Computed values

crystal  system  method  result
[Ba(NO₃)(OH)(H₂O)₇](aq)  roughly tricapped trigonal prismatic, singlet, ligand bound by 1 O; ligand, in any protonation state: nitrate  ωB97M-V/SMD//B3LYP-D4 with no outer waters  energy of the highest occupied molecular orbital -10.233 eV; E(LUMO) (may correspond to a diffuse state) 0.357 eV; Gibbs energy of solvation in a continuum solvent -181.1 kJ mol⁻¹; μ 19.57 D
aqueous [Ge(C6H5O)(OH)5]²⁻  octahedral, singlet, ligand bound by 1 phenolic O; ligand, in any protonation state: phenolate  ωB97M-V/SMD//B3LYP-D4 with no outer waters  energy of the highest occupied molecular orbital -8.031 eV; E(LUMO) (may correspond to a diffuse state) 0.894 eV; Gibbs energy of solvation in a continuum solvent -875.4 kJ mol⁻¹; electric dipole moment with respect to the center of mass 9.80 D
aqueous [Ru(C5H7O2)2(H2O)2]⁺  octahedral, doublet, ligand bound by 4 carbonyl O; ligand, in any protonation state: acetylacetonate  ωB97M-V/SMD//B3LYP-D4 with no outer waters  energy of the highest occupied molecular orbital -8.803 eV; E(LUMO) (may correspond to a diffuse state) -0.859 eV; Gibbs energy of solvation in a continuum solvent -245.8 kJ mol⁻¹; electric dipole moment with respect to the center of mass 6.00 D
[Ge(C₆H₄O₂)₂(OH)₂]2− in water  octahedral, singlet, ligand bound by 4 phenolic O; ligand, in any protonation state: catecholate  ωB97M-V/SMD//B3LYP-D4 with no outer waters  energy of the highest occupied molecular orbital -7.393 eV; E(LUMO) (may correspond to a diffuse state) 0.960 eV; Gibbs energy of solvation in a continuum solvent -747.8 kJ mol⁻¹; electric dipole moment with respect to the center of mass 8.26 D
aqueous [Cr(C3H2O4)2(H2O)2]⁻  octahedral, quartet, ligand bound by 4 carboxyl O; ligand, in any protonation state: malonate  ωB97M-V/SMD//B3LYP-D4 with no outer waters  energy of the highest occupied molecular orbital -10.000 eV; E(LUMO) (may correspond to a diffuse state) 0.627 eV; Gibbs energy of solvation in a continuum solvent -373.7 kJ mol⁻¹; electric dipole moment with respect to the center of mass 15.68 D